Calculated properties

Crystal, Symmetry, Case, Theory, Remark, Result
C6H8N2O2, P21/c, -, DFT (LDA), -, reciprocal of the direction-averaged inverse hole effective mass 2.775 m_0
InPS3Se, P1, -, rSCAN, -, reciprocal of the direction-averaged inverse hole effective mass 0.831 m_0
Zn4Cd2MgTe7, R3m, "(0001) biaxial strain, ε = -0.75%", DFT (r2SCAN), -, reciprocal of the direction-averaged inverse hole effective mass 0.321 m_0; total energy per atom referenced to zero strain 1.046 meV/atom; mean in-plane stress (negative in compression) -0.656 GPa
C4H20B4Cl2N2O6, P-1, at 3 GPa, rev-vdW-DF2, doubtful, reciprocal of the direction-averaged inverse hole effective mass 5.266 m_0
Cd3SbBr3, Pm, -, DFT (r2SCAN), -, reciprocal of the direction-averaged inverse hole effective mass 0.248 m_0; G_Hill 5.61 GPa; Young's modulus (Voigt–Reuss–Hill average) 14.53 GPa; ν_H 0.296; longitudinal sound speed in the polycrystalline material 2.062 km s⁻¹
LiLuS2, R-3m, -3% biaxial strain in the (0001) plane, SCAN, -, reciprocal of the direction-averaged inverse hole effective mass 0.533 m_0
FeBaSO6, P312, -, rSCAN, doubtful, reciprocal of the direction-averaged inverse hole effective mass 2.957 m_0
Al3Ga3InAs7, R3m, -, DFT-PBEsol, -, reciprocal of the direction-averaged inverse hole effective mass 0.157 m_0